DFT results

fcc nickel (100) deposited on ferroelectric orthorhombic zirconia (110), coincidence cell 2 by r²SCAN+rVV10 -> shortest distance across the interface 1.88 Å, interfacial dipole shift 1.25 eV